Calculated properties

Q: What does MACE-MPA-0 (machine-learned potential) give for TiVO4 (space group Pnc2)?
A: The ω_max(Γ) of the simulation cell is 714.9 cm^-1.

Q: What does rigid-ion Morse (force field) give for tetragonal Zr2SnGeO8 (space group I-42m)?
A: The ω_max(Γ) of the simulation cell is 884.2 cm^-1.

Task: estimate the r²SCAN+D3(BJ) result for tetragonal Ca2ZrTiO6 (space group I4/m).
Answer: ω_max(Γ) of the simulation cell 843.5 cm^-1

Task: estimate the PET-OMAD-S (machine-learned potential) result for MgSiN2 (space group P3m1).
Answer: ω_max(Γ) of the simulation cell 1030 cm^-1

Q: What does MACE-MPA-0 (machine-learned potential) give for cubic SnPbFeTaO6 (space group F-43m) (remark: not the ground state)?
A: The ω_max(Γ) of the simulation cell is 762.9 cm^-1.

Q: What does SevenNet-0 (machine-learned potential) give for trigonal Ga5Al3N3Sb3As2 (space group P3m1)?
A: The ω_max(Γ) of the simulation cell is 578.8 cm^-1.

Q: What does PET-OMat-S (machine-learned potential) give for a 2D form of GaN?
A: The ω_max(Γ) of the simulation cell is 795.9 cm^-1.

Q: What does PET-OMAD-S (machine-learned potential) give for rock-salt SnS?
A: The ω_max(Γ) of the simulation cell is 98.07 cm^-1.

Task: estimate the PBEsol result for cubic Cd4SeS3 (space group P-43m).
Answer: ω_max(Γ) of the simulation cell 277.3 cm^-1 and enthalpy of mixing ΔH_mix from the F-43m end members CdS and CdSe 4.499 meV/atom

Task: estimate the vdW-DF2 result for rhombohedral Li2TaNbO6 (space group R3).
Answer: ω_max(Γ) of the simulation cell 841.1 cm^-1 and enthalpy of mixing ΔH_mix from the R3c end members LiTaO3 and LiNbO3 1.878 meV/atom

Task: estimate the SevenNet-l3i5 (machine-learned potential) result for CdSnHg2TeS3 (space group I4/mmm).
Answer: ω_max(Γ) of the simulation cell 228.8 cm^-1

Task: estimate the PBEsol result for CaBrCl (space group P2/m).
Answer: ω_max(Γ) of the simulation cell 230.7 cm^-1 and enthalpy of mixing ΔH_mix from the Pnnm end members CaBr2 and CaCl2 3.638 meV/atom

Q: What does MACE-MPA-0 (machine-learned potential) give for orthorhombic HfZrSn2O8 (space group Pmm2)?
A: The ω_max(Γ) of the simulation cell is 868.7 cm^-1.

Q: What does PET-MAD-S 1.6 (machine-learned potential) give for cubic Si4Ge3C (space group P-43m)?
A: The ω_max(Γ) of the simulation cell is 585.2 cm^-1 and the enthalpy of mixing ΔH_mix from the F-43m end members SiGe and SiC is 264.3 meV/atom.

Task: estimate the r2SCAN result for tetragonal Zn2TeSe (space group P-4m2).
Answer: ω_max(Γ) of the simulation cell 193.3 cm^-1

Q: What does PET-OMat-S (machine-learned potential) give for CaMgH4 (space group I41md)?
A: The ω_max(Γ) of the simulation cell is 1380 cm^-1.

Task: estimate the PET-OMat-S (machine-learned potential) result for Ni2SiO4 (space group Fd-3m).
Answer: ω_max(Γ) of the simulation cell 806.0 cm^-1

Q: What does MACE-MPA-0 (machine-learned potential) give for Pb3Sn2SeSTe3 (space group C2)?
A: The ω_max(Γ) of the simulation cell is 176.3 cm^-1.

Task: estimate the r2SCAN result for orthorhombic PbSnSe2 (space group Pmm2).
Answer: ω_max(Γ) of the simulation cell 136.1 cm^-1

Task: estimate the PBE result for Al3InN4 (space group Pmmm).
Answer: ω_max(Γ) of the simulation cell 712.2 cm^-1

Q: What does MACE-MPA-0 (machine-learned potential) give for SrPb2MgNb2O9 (space group P-3m1)?
A: The ω_max(Γ) of the simulation cell is 779.9 cm^-1.

Task: estimate the r2SCAN result for monoclinic Mg2SnSiN4 (space group P21).
Answer: ω_max(Γ) of the simulation cell 871.8 cm^-1

Q: What does SevenNet-l3i5 (machine-learned potential) give for AgAuPb8 (space group C222)?
A: The ω_max(Γ) of the simulation cell is 93.12 cm^-1.

Q: What does MACE-MPA-0+D3(BJ) (machine-learned potential) give for tetragonal BaSrZr2O6 (space group I-42m)?
A: The ω_max(Γ) of the simulation cell is 762.6 cm^-1.